Relaxed structures from a DFT study of interstitial Fe in GaAlAs2 (P-4m2)

They can include metastable forms and reference structures, such as a clean host or a free molecule. Learned potentials proposed many of the starting structures, and made any amorphous part.

A periodic cell (Al24As48FeGa24, charge +2, atomic moments summing to 3.6 μB), relaxed in r2SCAN with forces of up to 0.14 eV/Å left:
97
Lattice="8.0284 0 -11.3381 4.0142 12.0426 -5.6691 8.0284 4.0142 11.3381" pbc="T T T"
As 10.034 8.035 -12.751
As 14.05 12.034 -12.759
As 10.055 12.057 -12.765
Ga 12.043 8.032 -11.344
Ga 12.056 12.018 -11.333
As 8.037 2 -9.923
As 12.042 6.037 -9.908
As 8.034 6.052 -9.908
As 8.027 10.026 -9.898
As 12.052 10.021 -9.911
As 16.059 14.047 -9.92
Al 10.028 2.002 -8.489
Al 10.035 6.019 -8.489
Al 10.049 10.022 -8.504
Al 14.061 10.027 -8.504
Al 14.063 14.034 -8.507
As 6.05 4.017 -7.102
As 10.042 4.01 -7.089
As 6.034 8.022 -7.096
As 10.039 8.026 -7.087
As 14.045 8.025 -7.092
As 6.022 12.024 -7.076
As 10.043 12.015 -7.071
As 14.053 12.035 -7.098
Ga 8.045 4.008 -5.67
Ga 12.042 4.011 -5.662
Ga 8.035 8.036 -5.668
Ga 12.044 8.022 -5.665
Ga 8.029 12.025 -5.666
Ga 12.066 12.026 -5.666
Ga 16.044 12.039 -5.666
As 4.017 1.984 -4.269
As 8.046 1.997 -4.26
As 8.042 6.015 -4.262
As 4.003 6.076 -4.274
As 16.045 10.029 -4.253
As 12.041 6.018 -4.249
As 8.032 10.029 -4.244
As 12.038 10.029 -4.249
As 4.009 10.053 -4.228
As 12.032 14.03 -4.242
As 16.055 14.046 -4.25
Fe 4.071 3.985 -2.857
Al 6.06 6.07 -2.857
Al 6.087 1.935 -2.828
Al 10.042 6.032 -2.838
Al 14.043 6.015 -2.84
Al 6.03 10.035 -2.835
Al 10.039 10.036 -2.835
Al 14.04 10.042 -2.84
Al 18.027 10.072 -2.839
Al 10.035 14.047 -2.816
Al 14.053 14.045 -2.839
Al 18.049 14.05 -2.833
As 1.975 4.016 -1.397
As 6.039 4.01 -1.391
As 10.051 4.012 -1.446
As 14.039 4.013 -1.428
As 6.025 8.033 -1.414
As 10.04 8.03 -1.427
As 14.031 8.029 -1.439
As 10.034 12.036 -1.423
As 14.036 12.044 -1.429
Ga 16.053 15.95 -0.079
Ga 12.046 4.01 0.003
Ga 16.038 4.014 -0.011
Ga 8.043 8.038 -0.007
Ga 12.034 8.03 0.002
Ga 8.031 12.046 -0.004
Ga 12.034 12.038 -0.004
Ga 16.039 12.052 -0.017
Ga 3.994 3.997 0.1
Ga 8.148 4.014 0.073
Ga 15.956 8.052 0.057
As 4.01 1.972 1.44
As 8.017 6.039 1.425
As 12.041 6.019 1.414
As 8.027 10.037 1.412
As 12.035 10.035 1.417
As 12.038 14.041 1.418
Al 10.041 6.021 2.823
Al 14.045 6.026 2.816
Al 10.031 10.036 2.82
Al 14.037 10.039 2.821
Al 14.033 14.047 2.829
Al 10.033 14.054 2.825
Al 6.019 6.014 2.851
As 10.011 4.02 4.239
As 10.013 8.028 4.24
As 10.009 12.041 4.235
As 6.015 4.01 4.252
Ga 12.051 8.054 5.575
Ga 12.029 12.157 5.592
Ga 8.013 4.003 5.676
Ga 8.014 8.026 5.67
As 8.022 6.019 7.083
Al 9.982 5.981 8.53

A periodic cell (Al24As48FeGa24, atomic moments summing to 2.1 μB), relaxed in r2SCAN:
97
Lattice="8.0284 0 -11.3381 4.0142 12.0426 -5.6691 8.0284 4.0142 11.3381" pbc="T T T"
Al 10.037 10.041 -14.173
As 10.032 8.031 -12.766
As 10.029 12.044 -12.762
As 14.046 12.044 -12.777
Ga 12.032 8.028 -11.334
Ga 12.035 12.044 -11.349
As 8.031 2.029 -9.907
As 8.029 6.022 -9.922
As 12.04 6.022 -9.915
As 8.03 10.031 -9.921
As 12.043 10.04 -9.921
As 16.055 14.045 -9.918
Al 6.022 2.005 -8.502
Al 10.037 2.046 -8.485
Al 10.033 6.023 -8.506
Al 10.035 10.028 -8.51
Al 14.048 10.038 -8.507
As 6.018 4.016 -7.095
As 10.036 4.033 -7.071
As 6.019 8.027 -7.099
As 10.035 8.027 -7.093
As 14.045 8.03 -7.096
As 6.02 12.044 -7.139
As 10.051 12.045 -7.102
As 14.05 12.043 -7.091
Ga 8.019 4.014 -5.665
Ga 12.05 4.015 -5.662
Ga 4.019 8.025 -5.675
Ga 8.022 8.022 -5.679
Ga 12.04 8.028 -5.671
Ga 8.061 12.048 -5.708
Ga 12.05 12.043 -5.66
Ga 16.058 12.043 -5.673
As 4.015 2.01 -4.256
As 4.017 6.02 -4.253
As 16.056 10.038 -4.252
Fe 6.025 12.033 -4.298
As 8.031 2.005 -4.249
As 8.027 6.02 -4.247
As 12.043 6.024 -4.246
As 4.022 10.017 -4.235
As 8.021 10.016 -4.245
As 12.041 10.033 -4.246
As 16.056 14.049 -4.247
As 12.043 14.051 -4.246
Al 6.02 2.016 -2.844
Al 10.036 2.007 -2.834
Al 6.021 6.018 -2.837
Al 10.035 6.026 -2.835
Al 14.053 6.033 -2.84
Al 6.026 9.993 -2.811
Al 10.029 10.039 -2.838
Al 14.05 10.037 -2.838
Al 10.035 14.048 -2.834
Al 14.05 14.052 -2.835
As 2.007 4.02 -1.433
As 6.021 4.014 -1.424
As 10.031 4.017 -1.425
As 14.036 4.016 -1.431
As 6.021 8.007 -1.399
As 10.037 8.033 -1.423
As 14.049 8.033 -1.424
As 10.036 12.042 -1.429
As 14.046 12.043 -1.427
Ga 4.007 4.021 -0.01
Ga 8.025 4.014 0
Ga 12.032 4.015 0.005
Ga 16.025 4.015 -0.031
Ga 8.037 8.026 0.008
Ga 12.041 8.027 -0.002
Ga 16.061 8.034 -0.011
Ga 8.03 12.043 -0.015
Ga 12.04 12.039 -0.006
Ga 16.053 12.042 -0.007
Ga 16.051 16.054 0
As 4.012 2.03 1.429
As 8.03 6.018 1.425
As 12.043 6.021 1.422
As 8.025 10.04 1.418
As 12.042 10.034 1.418
As 12.039 14.046 1.413
Al 6.02 6.021 2.832
Al 10.037 6.022 2.835
Al 10.033 10.037 2.828
Al 14.051 10.033 2.827
Al 10.037 14.041 2.829
Al 14.048 14.04 2.822
As 6.021 4.015 4.245
As 10.034 4.016 4.246
As 10.03 8.033 4.241
As 10.037 12.039 4.244
Ga 8.026 4.016 5.665
Ga 8.022 8.033 5.662
Ga 12.038 8.031 5.66
As 8.025 6.027 7.082
Al 10.035 6.034 8.489
Al 10.037 10.042 8.494

A periodic cell (Al24As48FeGa24, charge +1, atomic moments summing to 2.9 μB), relaxed in r2SCAN:
97
Lattice="8.0284 0 -11.3381 4.0142 12.0426 -5.6691 8.0284 4.0142 11.3381" pbc="T T T"
As 10.031 8.031 -12.762
As 10.022 12.04 -12.757
As 14.055 12.04 -12.762
Ga 12.035 8.018 -11.343
Ga 12.024 12.042 -11.346
As 8.02 2.029 -9.913
As 8.03 6.021 -9.919
As 12.043 6.012 -9.918
As 8.026 10.034 -9.918
As 12.057 10.029 -9.934
As 16.057 14.047 -9.917
Al 10.016 2.063 -8.456
Al 10.036 6.035 -8.511
Al 6.024 10.022 -8.501
Al 10.046 10.008 -8.535
Al 14.054 10.031 -8.504
As 10.143 12.041 -7.158
As 6.02 4.011 -7.094
As 10.05 4.05 -7.069
As 6.017 8.017 -7.101
As 10.033 8.034 -7.087
As 14.05 8.026 -7.092
As 6.046 12.041 -7.076
As 14.069 12.042 -7.098
Ga 8.189 12.047 -5.782
Ga 8.023 4.021 -5.674
Ga 12.065 4.014 -5.657
Ga 8.012 8.03 -5.682
Ga 12.045 8.022 -5.674
Ga 12.091 12.041 -5.652
Ga 16.065 12.036 -5.669
As 4.011 2.006 -4.25
As 8.043 2.011 -4.264
As 8.028 6.029 -4.252
As 12.032 10.028 -4.251
As 8.011 10.065 -4.263
Fe 6.04 12.025 -4.32
As 16.053 14.045 -4.251
As 4.013 6.011 -4.248
As 12.044 6.022 -4.246
As 4.005 10.007 -4.247
As 16.048 10.032 -4.25
As 12.034 14.053 -4.25
Al 6.031 2.031 -2.867
Al 2.008 2.018 -2.834
Al 10.039 2.008 -2.834
Al 6.021 6.003 -2.843
Al 10.035 6.022 -2.839
Al 14.055 6.041 -2.847
Al 5.993 9.969 -2.778
Al 14.042 10.036 -2.838
Al 18.057 10.046 -2.847
Al 10.03 10.052 -2.83
Al 10.035 14.037 -2.828
Al 14.045 14.048 -2.838
Al 18.048 14.055 -2.827
As 14.007 4.014 -1.455
As 2.003 4.024 -1.435
As 6.017 4.005 -1.418
As 10.031 4.016 -1.426
As 6.036 7.984 -1.396
As 10.029 8.032 -1.435
As 14.046 8.033 -1.422
As 10.049 12.044 -1.412
As 14.049 12.043 -1.429
Ga 3.997 4.014 -0.013
Ga 8.027 4.016 -0.002
Ga 12.021 4.016 0.013
Ga 15.957 4.013 -0.029
Ga 8.05 8.023 0.016
Ga 12.034 8.035 -0.01
Ga 16.059 8.047 -0.02
Ga 8.052 12.04 0.005
Ga 12.059 12.041 0.008
Ga 16.048 12.041 -0.005
As 4.004 1.981 1.405
As 8.034 6.015 1.426
As 12.041 6.029 1.415
As 8.03 10.034 1.422
As 12.041 10.032 1.419
As 12.051 14.056 1.42
Al 6.024 6.023 2.832
Al 10.039 6.019 2.836
Al 14.034 6.013 2.843
Al 10.037 10.033 2.832
Al 14.048 10.024 2.823
Al 10.042 14.03 2.82
As 6.021 4.013 4.237
As 10.035 4.011 4.241
As 10.029 8.028 4.242
As 10.037 12.039 4.245
Ga 8.03 4.014 5.658
Ga 12.028 4.011 5.671
Ga 8.027 8.026 5.668
Ga 12.034 8.026 5.659
Ga 12.046 12.013 5.651
As 8.034 6.014 7.087

A periodic cell (Al24As48FeGa24, charge +3, atomic moments summing to 4.2 μB), relaxed in r2SCAN:
97
Lattice="8.0284 0 -11.3381 4.0142 12.0426 -5.6691 8.0284 4.0142 11.3381" pbc="T T T"
Fe 12.039 12.041 -14.174
As 10.032 12.043 -12.752
As 14.052 12.043 -12.755
As 10.036 8.006 -12.74
Ga 12.047 8.016 -11.333
Ga 12.045 12.043 -11.211
As 8.028 2.009 -9.924
As 8.032 6.032 -9.895
As 12.05 6.021 -9.913
As 8.038 10.017 -9.908
As 12.045 10.006 -9.899
As 16.046 14.072 -9.917
Al 10.109 2.08 -8.504
Al 10.053 6.032 -8.504
Al 10.036 10.038 -8.482
Al 14.053 10.037 -8.48
Al 14.058 14.047 -8.48
As 6.027 4.039 -7.072
As 10.041 4.035 -7.073
As 6.047 8.035 -7.092
As 10.042 8.028 -7.088
As 14.047 8.027 -7.091
As 6.057 12.043 -7.109
As 10.045 12.042 -7.084
As 14.046 12.043 -7.084
Ga 8.037 4.026 -5.662
Ga 12.069 4.033 -5.672
Ga 8.05 8.012 -5.665
Ga 12.049 8.026 -5.669
Ga 8.048 12.041 -5.667
Ga 12.048 12.041 -5.657
Ga 16.04 12.025 -5.662
As 4.014 10.033 -4.255
As 8.054 10.034 -4.263
As 12.039 10.028 -4.253
As 12.044 14.05 -4.252
As 16.033 14.05 -4.264
As 4.025 2.028 -4.242
As 8.033 2.036 -4.228
As 4.018 6.01 -4.226
As 8.037 6.02 -4.243
As 12.041 6.024 -4.249
As 16.047 10.028 -4.247
Al 14.054 6.025 -2.862
Al 6.022 2.005 -2.812
Al 6.04 6.01 -2.833
Al 10.044 6.017 -2.834
Al 6.096 9.962 -2.835
Al 10.05 10.02 -2.831
Al 14.041 10.035 -2.844
Al 18.045 10.033 -2.846
Al 14.036 14.036 -2.834
Al 17.988 13.977 -2.836
As 2.035 4.009 -1.422
As 6.03 4.014 -1.419
As 10.031 4.017 -1.422
As 14.015 4.018 -1.441
As 6.024 8.008 -1.403
As 10.04 8.021 -1.425
As 14.027 8.016 -1.429
As 10.047 12.043 -1.446
As 14.041 12.033 -1.427
Ga 16.053 8.153 -0.092
Ga 4.038 4.029 0.006
Ga 8.033 4.013 0.006
Ga 12.024 4.015 -0.004
Ga 8.05 8.013 -0.001
Ga 12.03 8.044 0.001
Ga 12.046 12.041 0
Ga 16.034 12.041 -0.011
Ga 8.161 12.042 0.086
As 4.039 2.006 1.407
As 8.028 6.018 1.419
As 12.021 6.022 1.404
As 8.015 10.015 1.424
As 12.03 10.042 1.419
As 12.039 14.052 1.405
Al 6.037 2.022 2.836
Al 6.029 6.031 2.833
Al 10.024 6.039 2.832
Al 13.976 6.095 2.834
Al 10.034 10.034 2.834
Al 14.03 10.039 2.823
Al 10.045 14.048 2.818
Al 14.031 14.045 2.819
As 6.026 4.024 4.237
As 10.019 4.018 4.22
As 10.022 8.036 4.248
As 10.009 12.054 4.244
Ga 12.039 11.921 5.582
Ga 8.017 4.02 5.666
Ga 11.906 4.015 5.75
Ga 8.016 8.032 5.665
Ga 12.023 8.035 5.654
As 8.031 6.023 7.077
Al 10.022 6.028 8.488
Ga 8.027 4.016 11.207

A periodic cell (Al12As24FeGa12, charge +2, atomic moments summing to 3.6 μB), relaxed in r2SCAN with forces of up to 0.15 eV/Å left:
49
Lattice="-4.0142 -8.0284 -5.6691 4.0142 -8.0284 5.6691 -8.0284 4.0142 5.6691" pbc="T T T"
Al -6.023 -5.989 -2.854
Al -2.013 -10.074 -2.829
As -1.937 -8.021 -1.478
As -2.033 -12.039 -1.405
As -6.031 -8.014 -1.428
As -6.032 -4 -1.446
As -2.033 -4.013 -1.426
Ga -3.903 -8.066 -0.089
Ga -0.042 -12.036 0.014
Ga -8.007 -4.012 -0.023
Ga -4.04 -3.998 -0.025
Ga -0.063 -4.005 0.028
Ga -0.014 -8.016 0.057
As -0.004 -14.048 1.41
As -4.052 -10.032 1.414
As -0.014 -10.036 1.424
Fe -6.118 -7.815 1.37
As -7.989 -6.049 1.426
As -4.045 -6.036 1.409
As -0.027 -6.003 1.435
As -8.043 -2.018 1.403
As -4.011 -2.005 1.418
As 0.004 -1.995 1.428
Al -2.018 -10.011 2.836
Al 1.988 -10.032 2.841
Al -10.045 -1.977 2.812
Al -6.029 -1.983 2.79
Al -2.009 -2.026 2.833
Al -6.035 -10.087 2.905
Al -2.021 -6.039 2.86
Al 1.968 -6.007 2.865
Al -5.974 -5.886 3.002
As -6.036 -8.008 4.246
As 2.008 -8.026 4.235
As -2.028 -4.018 4.24
As -6.133 0.022 4.198
As -6.032 -12.08 4.279
As -2 -8.031 4.253
As -6.032 -3.895 4.316
Ga -4.159 -0.071 5.542
Ga -3.987 -8.026 5.664
Ga 0.016 -8.03 5.662
Ga 3.988 -8.025 5.677
Ga -3.992 -4.016 5.682
Ga -0.035 -4.039 5.662
As -4.042 -6.022 7.084
As -0.008 -6.032 7.09
As -4.022 -1.996 7.114
Al -2.022 -5.998 8.47

A periodic cell (Al12As24FeGa12, atomic moments summing to 2 μB), relaxed in r2SCAN:
49
Lattice="-4.0142 -8.0284 -5.6691 4.0142 -8.0284 5.6691 -8.0284 4.0142 5.6691" pbc="T T T"
Al -2.002 -10.035 -2.804
Al -6.053 -6.038 -2.821
Al -2.04 -6.037 -2.829
As -2.03 -12.04 -1.399
As -6.005 -8.022 -1.395
As -2.013 -8.027 -1.403
As -1.913 -4.058 -1.417
As -6.055 -4.031 -1.429
Fe -2.727 -2.002 -0.279
Ga -4.026 -12.053 0.04
Ga -0.019 -12.03 0.011
Ga -8.001 -8.037 0.03
Ga -4.009 -8.026 0.029
Ga -0.021 -8.041 0.03
Ga -11.994 -3.985 0.033
Ga -8.028 -4.027 0.022
Ga -4.06 -4.048 -0.023
As -0.021 -14.026 1.448
As -4.03 -10.034 1.439
As -0.03 -10.039 1.443
As -8.028 -6.025 1.441
As -4.022 -6.014 1.428
As -8.062 -2.009 1.429
As -0.015 -6.037 1.457
As -0.01 -2.001 1.451
As -4.089 -2.014 1.603
Al 1.986 -5.998 2.842
Al -6.027 -10.031 2.863
Al -2.029 -10.034 2.86
Al 1.952 -10.028 2.88
Al -6.025 -6.012 2.854
Al -2.032 -5.998 2.855
Al -6.124 -2.008 2.912
Al -2.01 -2.006 2.886
As -2.07 -8.01 4.241
As -6.006 -12.045 4.26
As -6.04 -8.021 4.264
As 2.074 -7.969 4.265
As -6.048 -4.022 4.286
As -2.011 -4.016 4.287
As -5.997 0.005 4.285
Ga -4.046 -8.006 5.705
Ga -0.077 -8.002 5.652
Ga -4.027 -4.016 5.703
Ga -7.973 -0.017 5.718
As -4.05 -6.011 7.132
As -0.025 -6.04 7.106
As -4.022 -2.011 7.122
Al -2.03 -6.029 8.527

A periodic cell (Al12As24FeGa12, atomic moments summing to 2 μB), relaxed in r2SCAN with forces of up to 0.16 eV/Å left:
49
Lattice="-4.0142 -8.0284 -5.6691 4.0142 -8.0284 5.6691 -8.0284 4.0142 5.6691" pbc="T T T"
Ga -4.014 -8.022 -5.645
Al -6.037 -5.997 -2.853
Al -2.017 -10.035 -2.822
Al -2.002 -6.015 -2.826
As -1.988 -12.034 -1.404
As -5.947 -7.976 -1.441
As -1.988 -8.024 -1.42
As -6.037 -4.007 -1.427
As -2.02 -4.007 -1.423
Ga -3.97 -12.045 0.03
Ga -3.973 -8.005 0.014
Ga 0.005 -8.034 0.006
Ga -8.075 -7.933 -0.024
Ga -8.025 -4.001 0.019
Ga -4.03 -4.007 -0.015
Ga -0.023 -3.993 0.014
As 0.003 -14.038 1.43
As -4.015 -10.022 1.435
As 0.002 -10.032 1.427
As -8.035 -6 1.432
As -4.03 -5.999 1.426
As -0.025 -6.015 1.413
As -8.021 -2.003 1.435
As -4.027 -2.004 1.4
As -0.019 -2.001 1.444
Al -2.002 -10.023 2.847
Al 2.001 -10.024 2.847
Al -6.031 -6.034 2.84
Al -2.037 -6.02 2.821
Al -6.008 -1.998 2.846
Al -2.045 -2 2.837
Al -6.002 -10.029 2.891
Al 1.932 -6.015 2.874
As -2.011 -8.013 4.246
As -6.047 -4.025 4.229
As -1.93 -4.046 4.244
As -6.062 0.025 4.234
As -6.015 -12.042 4.278
As -5.99 -8.015 4.273
As 2.002 -8.025 4.263
Fe -2.901 -1.994 5.258
Ga -8.004 -8.022 5.677
Ga -3.994 -8.028 5.692
Ga -0.008 -8.025 5.666
Ga -4.062 -4.091 5.661
As -4.017 -6.029 7.104
As -0.012 -6.03 7.101
As -4.041 -2.01 7.259
Al -2.017 -5.995 8.514

A periodic cell (Al12As24FeGa12, atomic moments summing to 2.1 μB), relaxed in r2SCAN with forces of up to 0.21 eV/Å left:
49
Lattice="-4.0142 -8.0284 -5.6691 4.0142 -8.0284 5.6691 -8.0284 4.0142 5.6691" pbc="T T T"
Al -6.029 -6.045 -2.818
As -2.108 -12.01 -1.447
As -6.044 -8.055 -1.421
As -1.991 -8.055 -1.388
As -6.037 -4.03 -1.428
As -1.98 -4.015 -1.395
Fe -1.39 -14.063 -0.142
Ga 0 -8.054 0.04
Ga -4.028 -8.04 -0.005
Ga -8.03 -4.032 0
Ga -4.019 -4.032 -0.018
As -0.003 -10.073 1.426
As -4.039 -10.041 1.423
As -8.021 -6.041 1.408
As -4.015 -6.031 1.404
As 0.012 -6.033 1.43
As -8.01 -2.02 1.41
As -4.02 -2.033 1.416
As 0.009 -2.004 1.42
As 0.091 -14.067 1.618
Al -2.021 -10.064 2.824
Al -6.046 -10.048 2.836
Al -10.014 -6.002 2.814
Al -6.016 -6.026 2.822
Al -2.008 -6.033 2.816
Al -6.014 -2.027 2.837
Al -2.007 -2.014 2.821
Al 2.016 -6.037 2.875
Al -9.918 -2.021 2.919
As -6.006 -12.07 4.221
As 1.925 -8.096 4.215
As -6.027 -8.029 4.221
As -2.051 -8.046 4.218
As -6.054 -4.032 4.241
As -2.063 -4.026 4.222
As -6.02 -0.015 4.235
Ga -0.061 -8.083 5.644
Ga -8.011 -8.037 5.648
Ga -0.078 -3.985 5.648
Ga -7.998 3.995 5.643
Ga -4.039 -8.043 5.655
Ga -4.052 -4.019 5.656
Ga -8.007 -0.003 5.696
Ga -4.027 -0.031 5.671
As 0.02 -6.039 7.042
As -4.005 -6.034 7.065
As -4.037 -2.03 7.095
Al -5.999 -6.074 8.472
Al -1.997 -6.045 8.484

A periodic cell (Al12As24FeGa12, charge +3, net moment 5 μB), relaxed in HSE06:
49
Lattice="-4.0142 -8.0284 -5.6691 4.0142 -8.0284 5.6691 -8.0284 4.0142 5.6691" pbc="T T T"
Fe -4.019 -8.03 -2.842
Al -6.096 -5.945 -2.838
As -2.029 -12.074 -1.416
As -6.032 -8.024 -1.416
As -1.991 -8.031 -1.414
As -6.021 -3.996 -1.406
As -2.036 -3.986 -1.409
Ga -8.03 -4.001 -0.004
Ga -4.031 -4.016 0.017
Ga -4.012 -8.031 0.114
As 0 -14.041 1.419
As -4.013 -10.058 1.437
As -7.994 -6.005 1.407
As -4.014 -6.004 1.438
As -8.007 -2.006 1.407
As -4.033 -1.999 1.406
As 0.002 -2.014 1.415
As -0.011 -10.05 1.457
As -0.009 -6.015 1.451
Al -6.022 -10.032 2.83
Al -9.962 -6.091 2.83
Al -6.014 -6.043 2.849
Al -2.08 -2.081 2.835
Al -6.022 -2.017 2.831
Al -9.96 -1.94 2.83
Al -2.022 -10.023 2.855
Al -2.021 -6.032 2.853
As -5.994 -12.041 4.227
As -5.989 -8.049 4.248
As -2.007 -8.027 4.25
As 1.973 -8.03 4.228
As -6.009 -4.022 4.223
As -6.009 0.016 4.209
As -2.007 -4.033 4.261
Ga -8.014 -7.911 5.57
Ga -8.02 -0.118 5.572
Ga -3.996 -8.019 5.676
Ga -0.014 -8.027 5.664
Ga -7.898 -4.02 5.741
Ga -4.017 -4.034 5.664
Ga -0.013 -4.01 5.678
Ga -4.124 -0.014 5.747
As -4.01 -6.023 7.08
As -0.018 -6.025 7.068
As -3.995 -2.036 7.08
Al -5.993 -6.016 8.487
Al -2.015 -6.003 8.478
Al -5.994 -2.016 8.487
Ga -4.014 -4.012 11.199

A periodic cell (Al12As24FeGa12, charge +2, net moment 4 μB), relaxed in HSE06:
49
Lattice="-4.0142 -8.0284 -5.6691 4.0142 -8.0284 5.6691 -8.0284 4.0142 5.6691" pbc="T T T"
Al -2.02 -10.031 -2.826
Al -6.064 -6.031 -2.802
Al -2.014 -6.026 -2.827
As -2.062 -12.03 -1.407
As -6.056 -8.029 -1.402
As -2.062 -8.029 -1.418
As -6.049 -4.032 -1.397
As -2.053 -4.039 -1.398
Ga -8.049 -8.019 0.027
Ga -4.057 -8.03 0.014
Ga -8.056 -4.022 0.016
Ga -4.056 -4.016 0.028
Ga -11.958 -4.003 0.07
As -0.034 -10.075 1.419
As -4.06 -10.036 1.421
As -8.06 -6.017 1.433
As -4.064 -6.028 1.425
As -0.054 -5.956 1.42
As -8.047 -2.017 1.426
As -0.034 -14.041 1.464
As -4.047 -2.033 1.459
As -0.037 -1.998 1.46
Al -6.052 -10.037 2.845
Fe 0.012 -8.042 2.799
Al -6.064 -6.002 2.838
Al -2.098 -5.964 2.848
Al -2.102 -10.09 2.86
Al -6.059 -2.003 2.851
Al -2.047 -1.998 2.869
As -6.03 -12.042 4.24
As -6.04 -8.014 4.233
As -2.063 -8.03 4.28
As 2.007 -8.033 4.307
As -6.042 -4.007 4.252
As -2.041 -4.001 4.274
As -6.025 -0.007 4.256
Ga -8.054 -8.14 5.596
Ga -8.065 -3.995 5.596
Ga -8.042 0.116 5.605
Ga -4.122 -8.019 5.742
Ga -4.05 -4 5.681
Ga -0.043 -4.021 5.693
Ga -0.028 -8.044 5.78
As -4.02 -5.997 7.105
As -0.028 -6.01 7.115
As -4.035 -2.008 7.097
Al -5.99 -6.077 8.525
Al -2.024 -6.03 8.528
Al -6.014 -1.965 8.503

A periodic cell (Al12As24FeGa12, charge +1, net moment 3 μB), relaxed in HSE06:
49
Lattice="-4.0142 -8.0284 -5.6691 4.0142 -8.0284 5.6691 -8.0284 4.0142 5.6691" pbc="T T T"
Al -2.034 -10.114 -2.756
Al -6.021 -6.063 -2.848
Al -2.012 -5.966 -2.774
As -5.914 -4.019 -1.502
As -2.004 -12.099 -1.383
As -6.039 -8.029 -1.407
As -2.01 -8.033 -1.421
As -1.986 -3.979 -1.391
Ga -7.866 -4 -0.113
Ga -4.036 -8.033 0.005
Ga -3.987 -4.015 0.031
As 0.013 -14.047 1.42
As -4.019 -10.038 1.426
As 0.007 -10.03 1.41
As -8.059 -5.988 1.408
As -4.023 -6.029 1.422
As -0.013 -6.033 1.424
Fe -10.022 -4.035 1.358
As -8.04 -2.025 1.402
As -4.017 -2.006 1.432
As -0.006 -2.021 1.434
Al -6.02 -10.025 2.846
Al -1.999 -10.005 2.81
Al -6.036 -5.998 2.83
Al -2.018 -6.023 2.841
Al -6.029 -2.025 2.837
Al -2.02 -1.999 2.858
As -6.024 -8.012 4.226
As -2.017 -8.028 4.249
As 1.951 -8.035 4.208
As -6.01 -4.013 4.247
As -2.008 -4.015 4.243
As -6.022 -0.013 4.235
As -6 -12.047 4.26
Ga 3.911 -8.039 5.623
Ga -8 -8.019 5.667
Ga -4.03 -8.019 5.659
Ga -0.025 -8.031 5.686
Ga -8.004 -4.012 5.663
Ga -4.005 -4.011 5.673
Ga -0.018 -4.016 5.683
Ga -7.998 -0.017 5.678
Ga -4.039 0 5.676
As -4.002 -6.021 7.089
As -0.005 -6.023 7.095
As -4.006 -2.006 7.095
Al -6.013 -6.031 8.481
Al -2.005 -6.034 8.514
Al -6.021 -2.009 8.48

A periodic cell (Al12As24FeGa12, net moment 2 μB), relaxed in HSE06:
49
Lattice="-4.0142 -8.0284 -5.6691 4.0142 -8.0284 5.6691 -8.0284 4.0142 5.6691" pbc="T T T"
Al -2.003 -10.084 -2.801
Al -6.019 -6.033 -2.829
Al -2.001 -5.982 -2.808
As -2.008 -12.067 -1.398
As -6.025 -8.029 -1.419
As -1.996 -8.028 -1.446
As -6.003 -4.013 -1.429
As -2.005 -3.997 -1.399
Ga -4.007 -8.029 -0.011
Ga -8.001 -4.011 -0.044
Ga -4.006 -4.014 0.025
As 0.007 -14.031 1.437
As -4.011 -10.033 1.415
As 0.006 -10.033 1.422
As -8.044 -6.041 1.421
As -4.013 -6.028 1.425
As 0.003 -6.024 1.421
Fe -10.031 -4.034 1.371
As -8.035 -1.992 1.423
As -4.015 -2.006 1.43
As 0.006 -2.019 1.444
Al -6.021 -10.023 2.82
Al -2.006 -10.027 2.829
Al -6.03 -6.015 2.827
Al -2.003 -6.023 2.836
Al -6.028 -2.016 2.838
Al -2.005 -2.002 2.848
As -6.031 -12.043 4.192
As -6.027 -8.024 4.23
As -2.006 -8.03 4.245
As 1.998 -8.033 4.242
As -6.016 -4.018 4.24
As -2.004 -4.016 4.243
As -6.026 -0.006 4.235
Ga 3.99 -8.027 5.646
Ga -8.012 -8.027 5.673
Ga -4.026 -8.03 5.653
Ga -0.005 -8.034 5.678
Ga -8.016 -4.012 5.664
Ga -4.008 -4.02 5.669
Ga -0.007 -4.022 5.681
Ga -8.012 0.003 5.679
Ga -4.029 -0.008 5.66
As -4.015 -6.03 7.08
As 0.003 -6.031 7.095
As -4.017 -2.012 7.082
Al -6.013 -6.027 8.5
Al -2.009 -6.038 8.493
Al -6.017 -2.009 8.501

A periodic cell (Al12As24FeGa12, charge +4), relaxed in HSE06 with forces of up to 0.12 eV/Å left:
49
Lattice="-4.0142 -8.0284 -5.6691 4.0142 -8.0284 5.6691 -8.0284 4.0142 5.6691" pbc="T T T"
Fe -4.083 -8.019 -2.959
Al -6.118 -5.924 -2.838
As -2.15 -8.019 -1.501
As -2.04 -12.065 -1.431
As -5.906 -8.004 -1.449
As -6.01 -3.982 -1.403
As -2.046 -3.953 -1.413
Ga -4.033 -12.015 0.005
Ga -8.02 -3.974 -0.009
Ga -4.029 -4.008 0.023
Ga -3.996 -8.016 0.166
As -7.966 -5.988 1.386
As -0.025 -5.982 1.439
As -8 -1.982 1.403
As -4.026 -1.975 1.393
As 0.021 -1.93 1.444
As 0.009 -14.085 1.468
As -4.008 -10.057 1.451
As -0.034 -10.037 1.452
As -4.002 -5.978 1.458
Al -6.023 -10.011 2.819
Al -9.934 -6.076 2.811
Al -6.006 -6.029 2.848
Al -2.097 -2.055 2.836
Al -6.014 -1.997 2.809
Al -9.939 -1.922 2.828
Al -2.031 -10.006 2.867
Al -2.02 -6.01 2.864
As -5.975 -12.023 4.212
As -2.004 -8.009 4.249
As 1.967 -8.008 4.209
As -6.024 -3.997 4.209
As -5.996 0.046 4.186
As -5.982 -8.04 4.25
As -2.006 -4.006 4.255
Ga -8.024 -7.842 5.512
Ga -8.021 -0.127 5.519
Ga -4.022 -4.018 5.648
Ga -3.986 -7.999 5.675
Ga -0.013 -8.005 5.655
Ga -7.891 -3.998 5.734
Ga -4.135 0.006 5.743
As -4.019 -6.001 7.067
As -0.016 -6.007 7.055
As -3.986 -2.02 7.058
Al -2.018 -5.975 8.449
Al -5.997 -5.992 8.464
Al -5.991 -1.996 8.455
Ga -4.008 -3.979 11.133
